Computed values

Pd8SnAs2 [P-1, #2], Cd_Pd center (13-fold site), 1/24 substitution; DFT-PBEsol; substitution energy: 0.04 eV
ordered Cd0.25Zn0.75S0.75Te0.25 [R3m, #160], Zn_i^{0} center, relative to the pure elements, supercell of 32 atoms; DFT-HSE06; formation energy: 1.93 eV
BaIrAs2 [Cmcm], (001) surface, 6.8 Å film; SOGGA (remark: doubtful: it includes the strain energy of another functional's geometry); surface energy: 0.89 J/m2
LaYRh2Ge4 [C2/m, #12], Pb_Ge center (site 2 of 3), 1/16 substitution; r²SCAN+SOC (remark: doubtful: it includes the strain energy of another functional's geometry); substitution energy: 1.00 eV
V4W3Cr [P4/mmm, #123], Vac_V^{0} center (14-fold site), relative to the pure elements, supercell of 32 atoms; MS-PBEl (remark: doubtful: it includes the strain energy of another functional's geometry); formation energy: 4.25 eV
LaPt3Al2 [Cmcm], (110) surface, 19.0 Å film; SCAN+rVV10; density of states within about 0.2 eV of the Fermi level: 0.461 states/eV per atom
(100) Ir8Cu surface [I4/mmm, #139], 16.2 Å thick film; r²SCAN+SOC; work function: 4.85 eV
(101) Ra2TeH2 surface [I4/mmm, #139], 8.5 Å thick film; DFT-PBEsol; electron affinity: 0.85 eV
TaCr2 [Fd-3m, #227], Cu_Ta center, 1/8 substitution; DFT-HSE06; substitution energy: 1.65 eV
Rh3In [P63/mmc]; SevenNet-0 (machine-learned potential); formation energy: -0.17 eV/atom
AgGaAl5 [P4/mmm, #123], V_Ga^{0} center, relative to the pure elements, supercell of 28 atoms; DFT-r2SCAN (remark: doubtful); formation energy: 0.80 eV
Na2PbI4 [Cmmm, #65]; DFT-PBEsol; bulk modulus: 11 GPa
Ga4NP2Sb [P3m1], (11-20) surface, 9.5 Å film; DFT-PBEsol; electron affinity: 4.01 eV
(110) Sc5Co4Cu surface [P4/mmm, #123], 6.5 Å thick film; DFT-HSE06; density of states within about 0.2 eV of the Fermi level: 0.653 states/eV per atom
(101) CaY2As2 surface [P4/mbm, #127], 10.5 Å thick film; HISS; electron affinity: 3.02 eV
Ti4GaGeN2 [P-6m2], Zn substituting for Ga, 1 in 4; DFT-HSE06; density of states within about 0.4 eV of the Fermi level: 0.345 states/eV per atom